DFT results

- surface reaction CH3CCH* → CH2CCH* + H* on the Si-terminated IrSi(011) surface (axes b < a < c): RPBE//rev-vdW-DF2 (remark: not checked against measurements) reaction energy for separately adsorbed reactants and products 0.68 eV
- C49 HfSi2 [Cmcm]: LAK (remark: not checked against measurements) ρ₀λ product along a (constant mean free path approximation) 19.6 ×10⁻¹⁶ Ω m², b-axis ρ₀λ figure of merit in the constant-mean-free-path approximation 40.3 ×10⁻¹⁶ Ω m², resistivity–mean free path product for transport along c, constant-λ approximation 15.9 ×10⁻¹⁶ Ω m², product of bulk resistivity and electron mean free path, averaged over current directions, with constant mean free path 21.6 ×10⁻¹⁶ Ω m²
- amorphous InGaZnO4 of low density (5.24 g/cm³), O atom (bonded to 2 In and 1 Ga; 3.12 Å from the defect) at an O vacancy (charge +2; the missing O was bonded to 2 In and 1 Ga; nearest metals In at 2.4 Å, Ga at 2.5 Å, In at 2.6 Å, Ga at 3.2 Å and In at 3.4 Å): r2SCAN (remark: such values missed their lab check; a learned potential made the glass) electric quadrupole coupling constant C_Q of the O-17 nucleus 4.98 MHz, EFG asymmetry parameter η 0.77
- dissociation of SiF4 into SiF3 and F in the gas phase: B2GP-PLYP-D3(BJ)//ωB97X-D3(BJ) (remark: not checked against measurements) bond dissociation energy at 0 K 6.95 eV
- cation–anion codoped Pca2₁ Hf0.5Zr0.5O2 (La on 12.5% of cation sites, F on 6.25% of anion sites), zero pressure, one Hf14Zr14La4O60F4 SQS: r2SCAN+rVV10 V/N_cation 35.27 Å³, average polar distortion amplitude per anion, measured from the fluorite positions 0.254 Å
- gas-phase reaction TeH(CF3) → Te + CHF3: transition-state theory on PBE0-D3(BJ) (remark: not checked against measurements; the products need a change of spin) log10 of the high-pressure-limit unimolecular rate constant k∞ in s⁻¹ at 200 °C -9.3, log10 of the high-pressure-limit unimolecular rate constant k∞ in s⁻¹ at 300 °C -5.4, log10 of the high-pressure-limit unimolecular rate constant k∞ in s⁻¹ at 400 °C -2.7
- fluorinated (010)-oriented beta-phase Ga2O3, fluorine areal density 11.6×10¹⁴ cm⁻², reaction Ga(HCOO)2* + F* → Ga vacancy + GaF(HCOO)2(g) at a top Ga atom (originally bonded to 3 F and 2 O), 1.37 nm² surface cell: r2SCAN+rVV10 (remark: not checked against measurements; the surface is metastable, as it has a lower form) energy to desorb the etch product 5.92 eV
- isolated slab with 8 metal-atom layers built from bulk P42/nmc HfO2 in the (112) orientation, Miller indices refer to a 3.6 × 3.6 × 5.2 Å cell, 1 O per 36 Å² cell on each surface replaced by 2 F each: one-shot HSE06 on r2SCAN+rVV10 orbitals and geometries (remark: not checked against measurements; it may have no barrier to the lower form; only metastable; the k-mesh can miss a band edge) E_vac − E_CBM(bulk) averaged over both faces 3.48 eV
- reaction CuCl* + Al* → AlCl* + Cu* on Al-terminated θ-CuAl2(001): rev-vdW-DF2 (remark: this method puts whole depositions too far uphill; the surface itself rearranges) reaction energy for separately adsorbed reactants and products 0.27 eV
- gas-phase dissociative ionization e⁻ + TiCpF3 → TiF3⁺ + Cp + 2 e⁻: ωB97M-V//ωB97X-D3(BJ) (remark: not checked against measurements) reaction threshold energy from thermochemistry at 0 K 12.45 eV
- chlorine-on-oxygen substitutional defect in amorphous indium-gallium-zinc oxide (In:Ga:Zn molar ratio of 1:3:2), site: O, original coordination: 2 Ga (1.84, 1.85 Å) + 1 Zn (1.99 Å), Fermi level: CBM, reference states: ½Cl2 and ½O2: HSE06 (relaxed in HSE06) (remark: a learned potential made the glass; not checked against measurements; one site in one model) charged-state formation energy (q = +1) 2.50 eV
- otherwise hydrogen-terminated Si(110) surface, band of the Si-H stretch of SiH bonded to two Cl and Si (one mode per cell) at the reacting site after the step SiH2Cl2(g) → SiHCl2* + H* (at two bonded surface atoms (bare Si and bare Si)), cell area 1.3 nm²: r2SCAN+rVV10 (remark: the product may have lower forms) bond length averaged over the stretching bonds 1.474 Å, Cartesian harmonic force constant k coupling the two atoms along their bond 17.6 eV/Å²
- 4H-SiC [P63mc], vacancy of C next to a vacancy of C, 4H polytype, charge +1, spin 1/2, on the hexagonal site of C and the quasi-cubic site of C, about Cs symmetry, nucleus: Si with 3 C at 1.87 to 1.91 Å and 1 Si at 2.62 Å, with the most spin, mean of 2 alike: r2SCAN on HSE06 geometries (remark: the isotropic part lacks core polarization) ²⁹Si isotropic hyperfine coupling constant -240 MHz, A_dip(²⁹Si) (A∥ = A_iso + 2A_dip) -30.0 MHz
- Zn–Rh pair (neutral atoms, isolated), unrestricted formalism, lowest electronic state obtained: scalar-relativistic r2SCAN net number of unpaired electrons at 0.7 Å 1, net number of unpaired electrons at 0.8 Å 1, net number of unpaired electrons at 0.9 Å 1, net number of unpaired electrons at 1 Å 1, net number of unpaired electrons at 1.1 Å 1, net number of unpaired electrons at 1.2 Å 1
- 4-layer stack of BN in Ab Ba Ac Ca stacking, site letters run upward through the stack, cations lowercase and anions uppercase: r2SCAN+rVV10 (remark: not checked against measurements) interlayer binding energy per interface 21.12 meV Å⁻², potential step (top vacuum minus bottom vacuum) 124.3 mV, out-of-plane polarization P_2D (positive upward) 1.101 pC/m
- β-Si3N4(0001) surface with 6.0 NH2 and 6.0 NH groups per nm², Ir atom (in C10H14IrO4; bonded to 4 O, and to 2 N of the surface) of the adsorbed product of the step N-H* + Ir(acac)3 → N-Ir(acac)2* + Hacac, adsorption density 0.67 nm⁻²: PBEsol ΔSCF on r2SCAN+rVV10 geometries (remark: its lab check passed, but had no case like this; its calibration, in a metal, may not carry over; the product may have lower forms; less sure for a transition metal in a compound) Ir 4f7/2 core-electron binding energy (CEBE) from the adsorbate-free substrate's vacuum level on a scale anchored to one measured line 66.03 eV
- wz-AlN:Zn,Hf with 8.33% Zn and 8.33% Hf as percentages of all cation sites, (0001) film, biaxial strain ε = -3%, one quasi-random cation arrangement in an Al40Zn4Hf4N48 cell: LDA (remark: not checked against measurements) κ⊥ (static, perpendicular to c, fixed strain) 8.61, ε33^S (static) 10.87
- α-alumina, vacant aluminum site, charge 0, spin 3/2, about C3 symmetry, nucleus: O with 4 Al at 1.86 to 2.08 Å, 2.29 Å from the atom with the most spin, mean of 3 alike: PBEsol on HSE06 geometries (remark: the ground state is unsure) isotropic ¹⁷O HFCC -7.90 MHz, electron–nuclear dipolar coupling constant T for ¹⁷O (A∥ = A_iso + 2T) -8.27 MHz, e²qQ/h for ¹⁷O 3.26 MHz, Voronoi spin population of the atom 0.151 electrons
- the reactant complex of the gas-phase oxygen transfer Ru(tmm)(CO)2 + N2O → RuO(tmm)(CO)2 + N2, singlet; tmm: trimethylenemethane: ωB97X-D3(BJ) entropy relative to the separated reactants at 298 K and 1 bar -150.9 J/(mol K), Ru–N distance for the extra bond between the two reactants 2.11 Å, Ru–N Mayer BO (additional inter-reactant bond) 0.20, Hirshfeld charge of the first reactant fragment -0.06 e
- diamond(111) with each topmost C atom bonded to one H atom, band of the symmetric Mo-O stretch of O bonded to Mo (one mode per cell) at the reacting site after the step C-H* + MoO2Cl2 → C-MoO2Cl* + HCl, cell area 0.9 nm²: PBEsol (remark: not checked against measurements; the product may have lower forms; rough, from few k-points) in-plane infrared intensity Ix + Iy per cell 85 km/mol
- Ru at the Σ11 (113) symmetric tilt boundary about [1-10] in fcc Ir, occupying Ir lattice sites, 8.16 solutes per nm²: PBEsol + Landauer transport (remark: the same calculation in r2SCAN missed its lab check on pure metals' clean boundaries; the solute hardly binds there; the solute's site lies off the boundary plane; may not be converged) additional specific resistance due to the solute 0.048 fΩ m², resistance–area product (RA) 0.327 fΩ m², mean reflection coefficient for electrons 40.1 %, area-normalized Landauer conductance 1.227 ×10¹⁵ S/m²
- gas-phase dissociative electron attachment e⁻ + RuMeF2 → RuMeF + F⁻: CCSD(T)//ωB97X-D3(BJ) (remark: not checked against measurements) reaction threshold energy from thermochemistry at 0 K 1.34 eV
- reaction CH3N(CH3)CH2C(CH2)O* + O* → CH3N(CH2)CH2C(CH2)O* + OH* on the Cu(111) surface: RPBE//rev-vdW-DF2 (remark: not checked against measurements) reaction energy for separately adsorbed reactants and products 0.36 eV
- gas-phase dissociation SiF3(hfac) → SiF2(hfac) + F, hfac: hexafluoroacetylacetonato: r2SCAN-D4//ωB97X-D3(BJ) (remark: not checked against measurements) bond dissociation energy at 0 K 4.34 eV